Calculated properties

r2SCAN+SOC gives the ZrFeRhGa (110) surface (F-43m) (t_film = 4.3 Å) a net magnetization of 0.44 μ_B/atom.
GGA-PBEsol gives rutile-like CoC4N6 a calculated largest gap near EF of 0.913 eV and a calculated ε(lowest unoccupied) − ε(highest occupied) of 0.913 eV.
r²SCAN gives Fr2Ni3Te4 (Fmmm) a me* of 0.74 m_0.
SOGGA gives neutral V_Au in SrAuSbSe3 (P2_1/m) (24-atom simulation cell) a N(E) within ~0.4 eV of EF of 0.131 states/eV per atom.
GGA-PBEsol gives the SrPb2F6 (001) surface (Immm) (t_film = 6.2 Å) a calculated smallest direct gap of 4.723 eV.
GGA-PBEsol predicts that YBiSb4O8BrCl (I4mm) has a static k value of 46.8.
HSE predicts that neutral V_C (site 2 of 2) in Nb2CN (P-6m2) (48-atom simulation cell) has a N(E) within ~0.4 eV of EF of 0.343 states/eV per atom.
r2SCAN+rVV10 predicts that Ti_Lu in KLi2LuSb2 (P-3m1) (1/4 substitution) (remark: doubtful: the moment doesn't fit the electron count, so bands are partly filled on this k-mesh) has a net spin magnetic moment per cell of 1.281 Bohr magnetons and a largest atomic spin magnetic moment of 1.414 Bohr magnetons.
HSE gives the MgNiN (110) surface (P4/mmm) (t_film = 11.0 Å) a N(E) within ~0.2 eV of EF of 0.170 states/eV per atom and a spin polarization near the Fermi level of -91.58 %.
DFT-LDA gives a neutral La vacancy in La2AgBi (P4/mmm) (32-atom cell) a N(E) within ~0.4 eV of EF of 0.807 states/eV per atom.
HSEsol predicts that a (100) film of Rb2NbO3F (about 10 Å thick) has an electron affinity of 2.89 eV.
DFT-LDA gives the Pb5CdS6 (010) surface (C2/m) (t_film = 18.5 Å) an electron affinity of 4.15 eV.
HSE gives P substituting for S in MgAg2GeS4 (I-4) (1 in 16) a substitutional energy of 2.07 eV.
r²SCAN gives Ga_Ni (site 2 of 3) in Ba6Ni5O15 (R32) (1/5 substitution) a mean distance between the dopant and its 6 nearest neighbours of 2.043 Å and a volume change per atom of 0.574 %.
GGA-PBEsol predicts that the Pd4Au3 (010) surface (Immm) (t_film = 3.9 Å) has an electron work function of 5.34 eV.
rVV10 predicts that Mg2NiBr6 (C2/m) has a bulk modulus K of 24 GPa.